Computed values

Formula	Case	Method	Remark	Result
breaking of the silicon–silicon bond in SiH2(OH)-Si(GeH3)3 (a molecular model of SiGe) by reaction with liquid water	neat H₂O, direct path not via an adduct, 3 added explicit H₂O	LC-ωPBE-D3(BJ)/SMD//B3LYP-D4	this method missed its lab check	reactant-complex free energy at 25 °C, referenced to the free reactants 16.2 kJ/mol; Gibbs energy of the first transition state relative to the separated reactants (Si-O forms, Si-Si breaks and 2 H transfers, 25 °C) 101.6 kJ/mol; ΔG(separated reactants → intermediate) at 25 °C, with the bond cleaved and a new substituent on the central atom 81.9 kJ/mol; Gibbs energy ΔG of the post-reactive complex relative to the reactants at infinite separation (25 °C) -62.3 kJ/mol
aqueous cleavage of the Ge-Ge bond of GeH3-GeH3 (a cluster model of germanium) by OH⁻	1 M etchant, +3 explicit H2O, direct reaction, no adduct formed	LC-ωPBE-D3(BJ)/SMD//B3LYP-D4	this method missed its lab check	reactant-complex free energy at 25 °C, referenced to the free reactants 32.7 kJ/mol; relative Gibbs free energy of transition state 1 at 25 °C (Ge–O bond making, Ge–Ge bond breaking and H transfer, separated reactants = 0) 109.1 kJ/mol; ΔG(separated reactants → intermediate) at 25 °C, with the bond cleaved and a new substituent on the central atom 98.5 kJ/mol; Gibbs free energy of the second transition state (H transfer) relative to the separated reactants at 25 °C 114.1 kJ/mol; Gibbs energy ΔG of the post-reactive complex relative to the reactants at infinite separation (25 °C) 35.8 kJ/mol
Y-O bond breaking by H3PO4(aq) in Y2O3 modeled as an Y(OH)2(H2O)-OY(OH)2(H2O) cluster	3 extra explicit H2O, [etchant] = 1 M, incoming ligand coordinates to the metal first	r2SCAN-D4/SMD//B3LYP-D4	this method missed its lab check; includes the metal's uptake of water; the metal may hold too few waters; forms with a further bridge, which can be much lower, were left out	reactant-complex free energy at 25 °C, referenced to the free reactants -119.2 kJ/mol; Gibbs free energy at 25 °C of intermediate Int1 (after the metal binds a new ligand other than water, before bond cleavage) referenced to the infinitely separated reactants -142.2 kJ/mol; free energy of intermediate 2, with the bond unbroken and a new non-aqua ligand on the metal centre, relative to the isolated reactants at 25 °C -149.4 kJ/mol; free-energy change at 25 °C on going from the isolated reactants to the third transition state (formation of the Y-O bond) -134.1 kJ/mol; IM3 free energy (ΔG) measured from the separate reactants at 25 °C with a new group other than water attached to the metal before bond cleavage -140.6 kJ/mol; G(TS4) − G(separated reactants) for H transfer at 25 °C -140.1 kJ/mol
aqueous cleavage of the Si-O bond of Si(OH)3-OH by NH2OH (by its O)	explicit solvation by 3 further H2O, 1 mol dm⁻³ etchant, by an associative mechanism	LC-ωPBE-D3(BJ)/SMD//B3LYP-D4	this method missed its lab check	reactant-complex free energy at 25 °C, referenced to the free reactants 21.2 kJ/mol; G(TS1) − G(separated reactants) for Si–O formation at 25 °C 52.4 kJ/mol; free energy of intermediate 1 (adduct) at 25 °C with respect to the separated reactants 39.6 kJ/mol; Gibbs free energy of the second transition state (H transfer) relative to the separated reactants at 25 °C 73.8 kJ/mol; Gibbs energy ΔG of the 2nd intermediate (addition complex) relative to the infinitely separated reactants at 25 °C 72.4 kJ/mol; Gibbs energy ΔG of the post-reactive complex relative to the reactants at infinite separation (25 °C) 31.3 kJ/mol
aqueous-phase hydrolysis of the Ga-O linkage by H3O⁺ in the Ga(OH)2(H2O)-OGa(OH)2(H2O) cluster representing Ga2O3	hydrolytic pathway, 1 M etchant, 3 added explicit waters	r2SCAN-D4/SMD//B3LYP-D4	this method missed its lab check; includes the metal's uptake of water; the metal may hold too few waters; forms with a further bridge, which can be much lower, were left out	reactant-complex free energy at 25 °C, referenced to the free reactants -23.0 kJ/mol; ΔGTS relative to the free reactants for Ga–O bond scission at 25 °C 12.1 kJ/mol; Gibbs energy ΔG of the post-reactive complex relative to the reactants at infinite separation (25 °C) -11.4 kJ/mol
the aqueous oxidation of the Ge-Si bond of Ge(SiH3)F2-SiH3 (a cluster model of SiGe) by peracetic acid	3 further explicit waters, etchant at 1 mol/L, multistep oxidation	r2SCAN-D4/SMD//B3LYP-D4	this method missed its lab check	reactant-complex free energy at 25 °C, referenced to the free reactants 19.0 kJ/mol; free energy of TS1 (Si–O formation with H transfer) relative to the isolated reactants at 25 °C 42.3 kJ/mol; Gibbs free energy of the first intermediate (bond intact) relative to the separated reactants at 25 °C 30.6 kJ/mol; ΔG of IM2 relative to isolated reactants at 25 °C (bond broken, vacated site empty) 34.6 kJ/mol; Gibbs energy of the third transition state relative to the separated reactants (Ge-O forms, O-O breaks and H transfer, 25 °C) 39.6 kJ/mol; Gibbs energy ΔG of the post-reactive complex relative to the reactants at infinite separation (25 °C) -423.9 kJ/mol
cleavage of the Si–N bond of the silicon nitride cluster model Si(NH2)F2-N(SiH3)2 by H3PO4 in aqueous solution	explicit solvation by 3 further H2O, 1 mol dm⁻³ etchant, by an associative mechanism	LC-ωPBE-D3(BJ)/SMD//B3LYP-D4	this method missed its lab check	reactant-complex free energy at 25 °C, referenced to the free reactants 31.2 kJ/mol; free energy of TS1 (Si–O formation with H transfer) relative to the isolated reactants at 25 °C 35.5 kJ/mol; free energy of intermediate 1 (adduct) at 25 °C with respect to the separated reactants 24.0 kJ/mol; Gibbs energy ΔG of the 2nd intermediate (addition complex) relative to the infinitely separated reactants at 25 °C -19.9 kJ/mol; free-energy change at 25 °C on going from the isolated reactants to the third transition state (formation of the Si-O bond) -15.7 kJ/mol; ΔG(INT3, adduct) vs. separated reactants at 25 °C -29.1 kJ/mol
the aqueous cleavage of the Si-Si bond of SiH(SiH3)(OH)-SiH3 (a cluster model of silicon) by HF	3 further explicit waters, etchant at 1 mol/L, associative path	ωB97M-V/C-PCM//B3LYP-D4	this method missed its lab check	reactant-complex free energy at 25 °C, referenced to the free reactants 23.7 kJ/mol; ΔGIM relative to the sum of the isolated reactants (adduct intermediate, T = 25 °C) 69.2 kJ/mol; Gibbs free energy of TS2 (Si–Si cleavage with 2 H transfers) relative to the separated reactants at 25 °C 96.1 kJ/mol; Gibbs energy ΔG of the post-reactive complex relative to the reactants at infinite separation (25 °C) -96.9 kJ/mol
HF2⁻ pathway for Si–N cleavage of the SiO_xN_y model cluster Si(OSiH3)(NH2)2-NHSiH3 in water	explicit solvation by 3 further H2O, 1 mol dm⁻³ etchant, by an associative mechanism	LC-ωPBE-D3(BJ)/SMD//B3LYP-D4	this method missed its lab check	reactant-complex free energy at 25 °C, referenced to the free reactants 27.5 kJ/mol; G(TS1) − G(separated reactants) for Si–F formation at 25 °C 43.3 kJ/mol; free energy of intermediate 1 (adduct) at 25 °C with respect to the separated reactants -30.3 kJ/mol; Gibbs energy ΔG of the 2nd intermediate (addition complex) relative to the infinitely separated reactants at 25 °C 51.5 kJ/mol; ΔG(INT3, adduct) vs. separated reactants at 25 °C 10.3 kJ/mol; ΔG(isolated reactants → Si–N cleavage TS4) at 25 °C 34.9 kJ/mol
aqueous etch step in which HF cleaves the Si-O bond of Si(OH)2-O in the ring cluster Si(OH)2O(SiH2O) used to model strained SiO2	explicit solvation by 3 further H2O, 1 mol dm⁻³ etchant, by an associative mechanism	LC-ωPBE-D3(BJ)/SMD//B3LYP-D4	this method missed its lab check	reactant-complex free energy at 25 °C, referenced to the free reactants 18.5 kJ/mol; G(TS1) − G(separated reactants) for Si–F formation at 25 °C 33.4 kJ/mol; ΔGIM relative to the sum of the isolated reactants (adduct intermediate, T = 25 °C) -15.8 kJ/mol; Gibbs energy ΔG of the post-reactive complex relative to the reactants at infinite separation (25 °C) -98.4 kJ/mol
aqueous cleavage of the Si-O bond of Si(OSiH3)2(SiH3)-OSiH3 (a cluster model of silicon's native oxide) by OH⁻	explicit solvation by 3 further H2O, 1 mol dm⁻³ etchant, by an associative mechanism	ωB97M-V/C-PCM//B3LYP-D4	this method missed its lab check	reactant-complex free energy at 25 °C, referenced to the free reactants 46.8 kJ/mol; G(TS1) − G(separated reactants) for Si–O formation at 25 °C 40.5 kJ/mol; ΔGIM relative to the sum of the isolated reactants (adduct intermediate, T = 25 °C) -3.2 kJ/mol; Gibbs energy at 25 °C of the second transition state, where the silicon–oxygen bond breaks, referenced to infinitely separated reactants 21.3 kJ/mol; Gibbs energy ΔG of the post-reactive complex relative to the reactants at infinite separation (25 °C) -11.7 kJ/mol
Ti–N bond cleavage in Ti(OH)3-NH2 (a cluster model of an oxidized titanium nitride surface) by HF in aqueous solution	3 extra explicit H2O, [etchant] = 1 M, incoming ligand coordinates to the metal first	PBE0-D3(BJ)/SMD//B3LYP-D4	this method missed its lab check; includes the metal's uptake of water; the metal may hold too few waters	reactant-complex free energy at 25 °C, referenced to the free reactants -13.8 kJ/mol; G(TS1) − G(separated reactants) for Ti–F formation at 25 °C 13.8 kJ/mol; ΔG(separated reactants → intermediate) at 25 °C, with the bond still intact and a new ligand other than water on the metal -41.7 kJ/mol; Gibbs energy at 25 °C of the second transition state, where the titanium–nitrogen bond breaks, referenced to infinitely separated reactants -13.3 kJ/mol; Gibbs energy ΔG of the post-reactive complex relative to the reactants at infinite separation (25 °C) -48.7 kJ/mol
aqueous F⁻ etch step on SiN_x (cage cluster Si4(NH)6, Si-N bond broken at corner SiF-NH, other corners H-passivated)	explicit solvation by 3 further H2O, 1 mol dm⁻³ etchant, by an associative mechanism	ωB97M-V/C-PCM//B3LYP-D4	this method missed its lab check	reactant-complex free energy at 25 °C, referenced to the free reactants 33.3 kJ/mol; G(TS1) − G(separated reactants) for Si–F formation at 25 °C 61.8 kJ/mol; free energy of intermediate 1 (adduct) at 25 °C with respect to the separated reactants 26.0 kJ/mol; Gibbs free energy of the second transition state (H transfer) relative to the separated reactants at 25 °C 51.6 kJ/mol; Gibbs energy ΔG of the 2nd intermediate (addition complex) relative to the infinitely separated reactants at 25 °C 37.7 kJ/mol; Gibbs energy ΔG of the post-reactive complex relative to the reactants at infinite separation (25 °C) -64.0 kJ/mol
the aqueous oxidation of the Si-H bond of Si(NH2)3-H (a cluster model of hydrogen-rich nitride or polysilazane) by peracetic acid	3 further explicit waters, etchant at 1 mol/L, multistep oxidation	PBE0-D3(BJ)/SMD//B3LYP-D4	this method missed its lab check	reactant-complex free energy at 25 °C, referenced to the free reactants 4.5 kJ/mol; ΔGIM relative to the sum of the isolated reactants (adduct intermediate, T = 25 °C) -25.8 kJ/mol; ΔG(TS2) vs. separated reactants (H–O forming, Si–H and O–O breaking, 25 °C) 10.9 kJ/mol; Gibbs energy ΔG of the post-reactive complex relative to the reactants at infinite separation (25 °C) -516.1 kJ/mol
the aqueous oxidation of the Si-Ge bond of Si(GeH3)(OH)2-GeH3 (a cluster model of SiGe) by HOCl	3 further explicit waters, etchant at 1 mol/L, multistep oxidation	PBE0-D3(BJ)/SMD//B3LYP-D4	this method missed its lab check	reactant-complex free energy at 25 °C, referenced to the free reactants 16.5 kJ/mol; ΔGIM relative to the sum of the isolated reactants (adduct intermediate, T = 25 °C) 65.0 kJ/mol; Gibbs energy of the second transition state relative to the separated reactants (Ge-O forms, Si-Ge breaks and O-Cl breaks, 25 °C) 72.9 kJ/mol; Gibbs energy ΔG of the post-reactive complex relative to the reactants at infinite separation (25 °C) -382.1 kJ/mol
the aqueous oxidation of the Ga-As bond of Ga(OH)2(H2O)-AsH2 (a cluster model of GaAs) by Br2	3 further explicit waters, etchant at 1 mol/L, multistep oxidation	ωB97M-V/C-PCM//B3LYP-D4	this method missed its lab check; includes the metal's uptake of water; the metal may hold too few waters	reactant-complex free energy at 25 °C, referenced to the free reactants -0.1 kJ/mol; Gibbs energy of the first intermediate relative to the separated reactants (with the bond whole and no new group other than water on the metal after the oxidant has split, 25 °C) -110.1 kJ/mol; Gibbs energy of the second intermediate relative to the separated reactants (with the bond whole and no new group other than water on the metal after the oxidant has split, 25 °C) -146.3 kJ/mol; Gibbs energy of the third transition state relative to the separated reactants (Ga-Br forms, Ga-As breaks and As-Br breaks, 25 °C) -140.0 kJ/mol; Gibbs energy ΔG of the post-reactive complex relative to the reactants at infinite separation (25 °C) -232.1 kJ/mol
the aqueous cleavage of the Si-N bond of Si(OH)3-NH2 (a cluster model of silicon nitride) by water	no further explicit waters, etchant at 1 mol/L, associative path	DLPNO-CCSD(T)/CBS//B3LYP-D4 plus ωB97M-V/SMD solvation	this method missed its lab check	reactant-complex free energy at 25 °C, referenced to the free reactants 7.9 kJ/mol; free energy of TS1 (Si–O formation with H transfer) relative to the isolated reactants at 25 °C 98.0 kJ/mol; ΔGIM relative to the sum of the isolated reactants (adduct intermediate, T = 25 °C) -11.0 kJ/mol; Gibbs energy at 25 °C of the second transition state, where the silicon–nitrogen bond breaks, referenced to infinitely separated reactants 0.7 kJ/mol; Gibbs energy ΔG of the post-reactive complex relative to the reactants at infinite separation (25 °C) -38.1 kJ/mol
Si-O bond breaking by HF(aq) in SiO2 modeled as a Si(OSiH3)2(OCH3)-OSiH3 cluster	explicit solvation by 3 further H2O, 1 mol dm⁻³ etchant, by an associative mechanism	LC-ωPBE-D3(BJ)/SMD//B3LYP-D4	this method missed its lab check	reactant-complex free energy at 25 °C, referenced to the free reactants 32.0 kJ/mol; free energy of TS1 (Si–F formation with H transfer) relative to the isolated reactants at 25 °C 69.9 kJ/mol; free energy of intermediate 1 (adduct) at 25 °C with respect to the separated reactants 54.0 kJ/mol; Gibbs energy ΔG of the 2nd intermediate (addition complex) relative to the infinitely separated reactants at 25 °C 49.2 kJ/mol; Gibbs energy ΔG of the post-reactive complex relative to the reactants at infinite separation (25 °C) 31.4 kJ/mol
aqueous cleavage of the Si-O bond of Si(OSi(OH)3)2(OH)-OSi(OH)3 (a cluster model of SiO2) by water	in neat water with 3 additional explicit waters, associative route	r2SCAN-D4/SMD//B3LYP-D4	this method missed its lab check	reactant-complex free energy at 25 °C, referenced to the free reactants -9.4 kJ/mol; ΔGIM relative to the sum of the isolated reactants (adduct intermediate, T = 25 °C) 63.4 kJ/mol; Gibbs free energy ΔG at 25 °C of the second transition state, in which the Si–O bond breaks and H is transferred, referenced to infinitely separated reactants 69.0 kJ/mol; Gibbs energy ΔG of the post-reactive complex relative to the reactants at infinite separation (25 °C) 11.8 kJ/mol
Mo-O bond breaking by HF(aq) plus H3O⁺(aq) in MoO3 modeled as a MoO2(OH)-OMoO2OH cluster	with 3 extra waters treated explicitly, 1 mol L⁻¹ preassembled etchant, metal first coordinates the incoming group	ωB97M-V/C-PCM//B3LYP-D4	this method missed its lab check; includes the metal's uptake of water; the metal may hold too few waters; forms with a further bridge, which can be much lower, were left out	reactant-complex free energy at 25 °C, referenced to the free reactants 54.8 kJ/mol; Gibbs free energy at 25 °C of intermediate Int1 (after the metal binds a new ligand other than water, before bond cleavage) referenced to the infinitely separated reactants 1.6 kJ/mol; Gibbs free energy of the second transition state (H transfer) relative to the separated reactants at 25 °C 6.4 kJ/mol; free energy of intermediate 2, with the bond unbroken and a new non-aqua ligand on the metal centre, relative to the isolated reactants at 25 °C 6.1 kJ/mol; Gibbs energy ΔG of the post-reactive complex relative to the reactants at infinite separation (25 °C) 56.9 kJ/mol
Si–O bond cleavage in SiF3-OGe(OH)3 (a cluster model of SiGe oxide) by aqueous HF2⁻	explicit solvation by 3 further H2O, 1 mol dm⁻³ etchant, by an associative mechanism	ωB97M-V/SMD//B3LYP-D4	this method missed its lab check	reactant-complex free energy at 25 °C, referenced to the free reactants 6.5 kJ/mol; free energy of intermediate 1 (adduct) at 25 °C with respect to the separated reactants -33.3 kJ/mol; ΔG(TS2) vs. separated reactants (Si–F formation, 4 H transfers, 25 °C) -10.8 kJ/mol; Gibbs energy ΔG of the 2nd intermediate (addition complex) relative to the infinitely separated reactants at 25 °C -55.4 kJ/mol; ΔG(TS3, Si–O cleavage) vs. separated reactants at 25 °C -31.4 kJ/mol; Gibbs energy ΔG of the post-reactive complex relative to the reactants at infinite separation (25 °C) -56.5 kJ/mol
neutral hydrolysis of the Si–C bond of the SiC or SiCO model cluster Si(CH2SiH3)(OH)2-CH2SiH3 in water	neat H₂O, direct path not via an adduct, 3 added explicit H₂O	LC-ωPBE-D3(BJ)/SMD//B3LYP-D4	this method missed its lab check	reactant-complex free energy at 25 °C, referenced to the free reactants 9.2 kJ/mol; Gibbs energy of the transition state relative to the separated reactants (Si-O forms, Si-C breaks and 4 H transfers, 25 °C) 199.6 kJ/mol; Gibbs energy ΔG of the post-reactive complex relative to the reactants at infinite separation (25 °C) -63.3 kJ/mol
reaction of Si(NH2)3-NHSiH3 (Si3N4 cluster model) with two HF in water to break the Si–N bond	microsolvated by 3 additional H2O, c(preassociated etchant) = 1 mol/L, associative path	ωB97M-V/C-PCM//B3LYP-D4	this method missed its lab check	reactant-complex free energy at 25 °C, referenced to the free reactants -5.7 kJ/mol; G(TS1) − G(separated reactants) for Si–F formation at 25 °C 11.4 kJ/mol; free energy of intermediate 1 (adduct) at 25 °C with respect to the separated reactants -41.5 kJ/mol; G(TS2, 2 H transfers) − G(separated reactants) at 25 °C -31.0 kJ/mol; Gibbs energy ΔG of the 2nd intermediate (addition complex) relative to the infinitely separated reactants at 25 °C -74.3 kJ/mol; free-energy change at 25 °C on going from the isolated reactants to the third transition state (formation of the Si-F bond) -43.2 kJ/mol
HF2⁻-mediated Si–O bond scission in the SiO2 model cluster SiF3-OSiH3 in water	explicit solvation by 3 further H2O, 1 mol dm⁻³ etchant, by an associative mechanism	PBE0-D3(BJ)/SMD//B3LYP-D4	this method missed its lab check	reactant-complex free energy at 25 °C, referenced to the free reactants 30.4 kJ/mol; free energy of intermediate 1 (adduct) at 25 °C with respect to the separated reactants -15.2 kJ/mol; ΔG(TS2) vs. separated reactants (Si–F formation, 2 H transfers, 25 °C) 9.4 kJ/mol; Gibbs energy ΔG of the 2nd intermediate (addition complex) relative to the infinitely separated reactants at 25 °C -20.9 kJ/mol; ΔG(INT3, adduct) vs. separated reactants at 25 °C -28.2 kJ/mol; ΔG(isolated reactants → Si–O cleavage TS4) at 25 °C -5.8 kJ/mol